Simulation summary

According to PET-OMat-S (machine-learned potential), Al3TiRh4 [No. 123] has a formation energy from the elements of -1.0 eV/atom.

At the HSE06 level, Ti4CO [No. 10] shows a formation energy from the elements of -1.3 eV/atom.

According to RPA@r2SCAN, BAl2P2As [I-4m2] has a formation energy from the elements of -0.4 eV/atom.

Measurements on GaN (P63mc) find a formation enthalpy of -37.7 kcal/mol (N2 equilibrium pressure). At the RPA@r2SCAN level, GaN [P42/mnm] shows a formation energy from the elements of -0.6 eV/atom.

When Cu3Al (phase not stated) is measured, the formation enthalpy is -16.8 kcal/mol (298 K). According to AM05, Cu3Al [No. 139] (remark: doubtful: it includes the strain energy of another functional's geometry) has a formation energy from the elements of -0.2 eV/atom.

At the r2SCAN level, LiAgAl2S4 [I-42m] shows a formation energy from the elements of -1.2 eV/atom.

At the r2SCAN level, Mo2Ru3Al2Rh [No. 38] shows a formation energy from the elements of -0.2 eV/atom.

According to r2SCAN+rVV10, NbAl2Mn3 [No. 123] has a formation energy from the elements of -0.2 eV/atom.

At the r2SCAN+D4 level, Na6Al2As3P [No. 8] shows a formation energy from the elements of -0.6 eV/atom.

At the LDA level, antiperovskite Co3InN (remark: doubtful: it includes the strain energy of another functional's geometry) shows a formation energy from the elements of -0.2 eV/atom.

According to MACE-MPA-0 (machine-learned potential), SrTa2O6 [Pbam] has a formation energy from the elements of -3.2 eV/atom.

According to r2SCAN, Ti4TaC4 [I4/m] has a formation energy from the elements of -1.0 eV/atom.

At the revTPSS level, CoIrPt8 [P4/m] (remark: doubtful: it includes the strain energy of another functional's geometry) shows a formation energy from the elements of 0.0 eV/atom.

At the WC level, In3PAsN [Imm2] (remark: doubtful: it includes the strain energy of another functional's geometry) shows a formation energy from the elements of 0.0 eV/atom.

According to PBEsol, Nb4AuC2S [No. 187] has a formation energy from the elements of -0.7 eV/atom.

According to MACE-MPA-0 (machine-learned potential), PtNi2Cu3 [P-6m2] has a formation energy from the elements of 0.0 eV/atom.